Simulation summary

## rhombohedral ordered K0.5Na0.5I (space group R-3m)
r2SCAN+SOC results
valence-band spin splitting: 0.00 meV
α (VB spin splitting): 0.00 eV Å
spin splitting ΔCB: 0.00 meV
spin-splitting parameter α of the conduction band: 0.00 eV Å

## YBiO3 (space group C2/c)
r2SCAN+SOC results
valence-band spin splitting: 0.00 meV
α (VB spin splitting): 0.00 eV Å
spin splitting ΔCB: 0.00 meV
spin-splitting parameter α of the conduction band: 0.00 eV Å

## orthorhombic LaAgO3 (space group Pbcm)
r2SCAN+SOC results
valence-band spin splitting: 0.00 meV
α (VB spin splitting): 0.00 eV Å
spin splitting ΔCB: 0.00 meV
spin-splitting parameter α of the conduction band: 0.00 eV Å

## monoclinic CsH2 (space group C2/m)
r2SCAN+SOC results
valence-band spin splitting: 0.00 meV
α (VB spin splitting): 0.00 eV Å
spin splitting ΔCB: 0.00 meV
spin-splitting parameter α of the conduction band: 0.00 eV Å

## monoclinic TlIn(SeO4)2 (space group C2/m)
r2SCAN+SOC results
valence-band spin splitting: 0.00 meV
α (VB spin splitting): 0.00 eV Å
spin splitting ΔCB: 0.00 meV
spin-splitting parameter α of the conduction band: 0.00 eV Å

## monoclinic KLiY2Cl8 (space group P2/m)
r2SCAN+SOC results
valence-band spin splitting: 0.00 meV
α (VB spin splitting): 0.00 eV Å
spin splitting ΔCB: 0.00 meV
spin-splitting parameter α of the conduction band: 0.00 eV Å

## tetragonal NaLiGa2Se4 (space group I-4)
r2SCAN+SOC results
valence-band spin splitting: 4 meV
α (VB spin splitting): 0.15 eV Å
spin splitting ΔCB: 0.00 meV

## Mg2PtO4 (space group Imma)
r2SCAN+SOC results
valence-band spin splitting: 0.00 meV
α (VB spin splitting): 0.00 eV Å
spin splitting ΔCB: 0.00 meV
spin-splitting parameter α of the conduction band: 0.00 eV Å